Computed values

Q: What does GGA-PBEsol give for CsLiGeF6 (P312, no. 149)?
A: The static εr is 5.4.